Computed values

1. CdS2SeZn2 (Cc): HSE12 highest Γ-point phonon frequency of the simulation cell 315.6 cm-1, energy relative to the composition-weighted average of CdZn2Se3 and CdZn2S3 in their Cc forms 4.581 meV/atom
2. NbPtGa (F-43m), +1% uniaxial strain along [001]: GGA-PBEsol average volume per atom 18 A^3/atom
3. SSiTe (P21/c): HSE06+D3(BJ) average volume per atom 27 A^3/atom
4. CoNb2 (I4/mmm): LDA average DOS within approximately ±0.2 eV of the Fermi level 1.090 states/eV per atom, mean Fermi speed 2.645 10⁵ m/s, DOS spin polarization near E_F -4.52 %, maximum site-projected spin moment 0.252 Bohr magnetons